Cd2AsI (space group I-42d), at 1 GPa | optB88-vdW (remark: without LO-TO splitting) | highest zone-center phonon frequency: 256 cm-1
CClF3 (space group Cmc21), at 4 GPa | rVV10 (remark: without LO-TO splitting) | highest zone-center phonon frequency: 1083 cm-1
monoclinic Pb5S2SnTe4 (space group No. 6), -3.6% biaxial strain in (100), no Poisson relaxation | DFT (PBEsol) (remark: without LO-TO splitting) | highest zone-center phonon frequency: 204 cm-1
CoCuGa2 (space group I-4m2) | MACE-MPA-0 (machine-learned potential) (remark: without LO-TO splitting) | highest zone-center phonon frequency: 209 cm-1
cubic AlLa3O (space group No. 221), +1.12% shear, axes [110] and [001] | DFT (PBEsol) (remark: without LO-TO splitting) | highest zone-center phonon frequency: 372 cm-1
Ag8SF6 (space group R-3) | SG4 (remark: without LO-TO splitting) | highest zone-center phonon frequency: 367 cm-1
tetragonal AgAsIn2Te2 (space group No. 119) | DFT (r2SCAN) (remark: without LO-TO splitting) | highest zone-center phonon frequency: 204 cm-1
gamma-CsI3Pb, -2.4% axial strain in the [100] direction | hybrid DFT (HSE06) (remark: without LO-TO splitting) | highest zone-center phonon frequency: 115 cm-1
orthorhombic BiCa2Sb2 (space group No. 71) | DFT-LDA (remark: without LO-TO splitting) | highest zone-center phonon frequency: 191 cm-1
Au2InSn (space group R3m) | PET-OMAD-S (machine-learned potential) (remark: without LO-TO splitting) | highest zone-center phonon frequency: 140 cm-1
CuAl2-type Ta2Ni (space group I4/mcm) | EAM (force field) (remark: without LO-TO splitting) | highest zone-center phonon frequency: 301 cm-1
tetragonal Ba2BrInO3 (space group No. 129), (001)-plane biaxial strain: -1% | DFT (r2SCAN) (remark: without LO-TO splitting) | highest zone-center phonon frequency: 571 cm-1
hexagonal SeSr (space group No. 194) | DFT (r2SCAN) (remark: without LO-TO splitting) | highest zone-center phonon frequency: 184 cm-1
orthorhombic Au2CsF3 (space group No. 71) | DFT (r2SCAN) (remark: without LO-TO splitting) | highest zone-center phonon frequency: 506 cm-1
orthorhombic CrMo3 (space group No. 71), (001)-plane biaxial strain: +2% | DFT (r2SCAN) (remark: without LO-TO splitting) | highest zone-center phonon frequency: 288 cm-1
orthorhombic ordered In0.6Al0.4P0.8Sb0.2 (space group No. 44) | PET-OMAD-S (machine-learned potential) (remark: without LO-TO splitting) | highest zone-center phonon frequency: 406 cm-1
rhombohedral Ta4Ti (space group No. 166), (0001)-plane biaxial strain: -2.4% | hybrid DFT (HSE06) (remark: without LO-TO splitting) | highest zone-center phonon frequency: 186 cm-1
tetragonal CuPd2Sn (space group No. 139), (010)-plane biaxial strain: -4.5% | DFT (PBEsol) (remark: without LO-TO splitting) | highest zone-center phonon frequency: 226 cm-1
cubic BaO6SrTeZn (space group No. 216) | DFT (PBEsol) (remark: without LO-TO splitting) | highest zone-center phonon frequency: 717 cm-1
rhombohedral CSiTi2 (space group No. 160) | HSE12s (remark: without LO-TO splitting) | highest zone-center phonon frequency: 668 cm-1
hexagonal Ni2W (space group No. 191) | MACE-MPA-0 (machine-learned potential) (remark: without LO-TO splitting) | highest zone-center phonon frequency: 281 cm-1
monoclinic Ag2F4InK (space group No. 6) | PET-MAD-S 1.6 (machine-learned potential) (remark: without LO-TO splitting) | highest zone-center phonon frequency: 365 cm-1
monoclinic AlAsIn3N3 (space group No. 8), using the In3AlN3P cell parameters | DFT (r2SCAN) (remark: without LO-TO splitting) | highest zone-center phonon frequency: 662 cm-1
hexagonal Al2CaCu4Hf (space group No. 187) | MACE-MPA-0 (machine-learned potential) (remark: without LO-TO splitting) | highest zone-center phonon frequency: 302 cm-1
orthorhombic Mo3TaV2 (space group No. 65) | DFT (PBEsol) (remark: without LO-TO splitting) | highest zone-center phonon frequency: 292 cm-1
hexagonal AgAuCs2Te2 (space group No. 187) | BEEF-vdW (remark: without LO-TO splitting) | highest zone-center phonon frequency: 116 cm-1
Sc3InN4 (space group I4/mmm), at 1.5 GPa | DFT (r2SCAN) (remark: without LO-TO splitting) | highest zone-center phonon frequency: 536 cm-1
TiFe2Sn (space group Fm-3m), on the lattice of TiRu2Sn | DFT (r2SCAN) (remark: doubtful; without LO-TO splitting) | highest zone-center phonon frequency: 226 cm-1
Mg2SnGeN4 (space group Pmn21), -1.5% uniaxial strain along [100], other dimensions held | DFT (r2SCAN) (remark: without LO-TO splitting) | highest zone-center phonon frequency: 743 cm-1
BaNiF6 (space group R-3m), -1% uniaxial strain along [1-100] | DFT (PBEsol) (remark: without LO-TO splitting) | highest zone-center phonon frequency: 618 cm-1
InGa4P5 (space group I-4m2) | PET-OMat-S+D3(BJ) (machine-learned potential) (remark: without LO-TO splitting) | highest zone-center phonon frequency: 380 cm-1
rhombohedral LaO3Sb (space group No. 160) | DFT (r2SCAN) (remark: without LO-TO splitting) | highest zone-center phonon frequency: 682 cm-1